According to hybrid DFT (HSE06), monoclinic Cs₂Al₂O₃F₂ (space group C2/m, monoclinic) has a computed Eg^dir of 6.00 eV and a computed band gap with SOC of 6.00 eV. According to hybrid DFT (HSE06), trigonal KBaScCl₆ (space group P3̄1c, trigonal) has a computed Eg^dir of 5.63 eV and a computed band gap with SOC of 5.60 eV. At the DFT (r2SCAN) level, monoclinic Rb₂Nb₃F₉ (space group C2/m, monoclinic) shows a computed Eg^dir of 1.67 eV. At the hybrid DFT (HSE06) level, orthorhombic Na₂CoGeO₄ (space group Pmn2₁, orthorhombic) shows a computed Eg^dir of 3.20 eV. At the hybrid DFT (HSE06) level, NpF4 (space group C2/c) shows a computed Eg^dir of 3.90 eV. At the hybrid DFT (HSE06) level, rhombohedral SrPdF₆ (space group R3̄m, rhombohedral) shows a computed Eg^dir of 4.34 eV and a computed band gap with SOC of 4.20 eV. According to r²SCAN+rVV10, monoclinic C₁₃H₁₁Cl₂N₂Sb (space group P2₁/m, monoclinic) has a computed Eg^dir of 2.24 eV and a computed band gap with SOC of 2.18 eV. According to hybrid DFT (HSE06), monoclinic Ac₂HgPuO₈ (space group P2/m, monoclinic) has a computed Eg^dir of 1.76 eV. According to hybrid DFT (HSE06), monoclinic NdP₅ (space group P2₁/m, monoclinic) (remark: 4f levels left out) has a computed Eg^dir of 1.43 eV. According to hybrid DFT (HSE06), trigonal LiSrVF₆ (space group P312, trigonal) has a computed Eg^dir of 3.72 eV. According to hybrid DFT (HSE06), tetragonal RbKMg₂H₆ (space group P4/mmm, tetragonal) has a computed Eg^dir of 4.82 eV and a computed band gap with SOC of 3.39 eV. According to r²SCAN+rVV10, C9H16ClCuNO8 (space group P-1) has a computed Eg^dir of 1.87 eV. According to hybrid DFT (HSE06), monoclinic LiC₂O₂ (space group C2/m, monoclinic) has a computed Eg^dir of 4.05 eV and a computed band gap with SOC of 3.70 eV. At the hybrid DFT (HSE06) level, monoclinic Ag₃PdF₇ (space group Cm, monoclinic) shows a computed Eg^dir of 1.80 eV and a computed band gap with SOC of 1.74 eV. According to DFT (r2SCAN), triclinic Am₃NbO₇ (space group P1̄, triclinic) has a computed Eg^dir of 0.24 eV and a computed band gap with SOC of 0.15 eV. According to r²SCAN+rVV10, orthorhombic RbCuS (space group Pnma, orthorhombic) has a computed Eg^dir of 1.88 eV. At the hybrid DFT (HSE06) level, triclinic C₂₀H₃₂MnN₆O₁₂ (space group P1̄, triclinic) shows a computed Eg^dir of 3.56 eV. At the hybrid DFT (HSE06) level, monoclinic C₁₁H₁₅N₅O₃S (space group P2₁, monoclinic) shows a computed Eg^dir of 4.17 eV and a computed band gap with SOC of 4.14 eV. According to r²SCAN+rVV10, monoclinic C₁₆H₁₄O₄ (space group Cc, monoclinic) has a computed Eg^dir of 3.24 eV. According to hybrid DFT (HSE06), cubic LiGdPtSn (space group F4̄3m, cubic) has a computed Eg^dir of 1.47 eV and a computed band gap with SOC of 1.00 eV. At the hybrid DFT (HSE06) level, trigonal CdMn₂Cl₆ (space group P3̄1m, trigonal) shows a computed Eg^dir of 4.75 eV. According to r²SCAN+rVV10, triclinic C₁₀H₂₀N₄O₃ (space group P1̄, triclinic) has a computed Eg^dir of 4.41 eV. According to DFT (r2SCAN), tetragonal Ba₂LuCu₃O₆ (space group P4/mmm, tetragonal) has a computed Eg^dir of 0.68 eV. According to r²SCAN+U+rVV10, monoclinic CsAgMn₂Cl₆ (space group C2/c, monoclinic) has a computed Eg^dir of 3.63 eV.